Simulation summary

When Cd3ZnO4 (Pm-3m, #221) is calculated with GGA-PBE (remark: doubtful: the cell and its end members may not have kept one structure), the ΔE_mix vs. Fm-3m CdO and Fm-3m ZnO is 67.55 meV atom⁻¹.